PBE-D3 run on laumontite-type SiGeO4 incorporating 12 CF2 bridging units finished: stiffness under even strain = 27.9 GPa, static permittivity = 4.61, density = 2.70 g/cm³
r²SCAN run on ThCu5Sb in P21/m finished: density = 9.59 g/cm³, energy above competing phases = 126 meV/atom, cohesive energy = 4.18 eV/atom, states at Fermi level = 0.42 per eV per atom
r2SCAN+rVV10 run on (100) cubic antiperovskite Ba3BiN surface finished: surface energy = 0.70 J/m2
r2SCAN+U+rVV10 run on Cr3O2Cl2 in C2/m finished: density = 3.92 g/cm³, energy above competing phases = 217 meV/atom
r2SCAN+rVV10 run on Ca2MgH2O2 in I4/mmm finished: density = 2.55 g/cm³, cohesive energy = 4.33 eV/atom
HSE06 run on Ca4SiN4 in P21/c finished: calculated least direct gap = 2.46 eV
r²SCAN run on La2Ru2Al3 in I2_13 finished: formation energy = -0.22 eV/atom
r²SCAN run on Ba2LuCu3O6 in P4/mmm, interstitial O finished: binding energy of one added O atom = 1.11 eV, volume that one added O atom takes up = 0.7 Å³, change of the cell's net moment with one O atom added = 0.00 μB, size of the change of volume on adding one O atom = 0.7 Å³
r²SCAN run on La2W3O12 in C2/c finished: density = 6.56 g/cm³, energy above competing phases = -4 meV/atom, cohesive energy = 6.74 eV/atom [measured: density = 6570 kg/m³]
r²SCAN run on Ca2AuSi in Amm2 finished: formation energy = -0.65 eV/atom
r²SCAN run on (0001) MgAuGa surface in P-62m finished: surface energy = 0.95 J/m2
HSE06 run on BiGa2Al(BO3)4 in C2 finished: calculated least direct gap = 5.56 eV, calculated band gap with spin-orbit coupling = 4.38 eV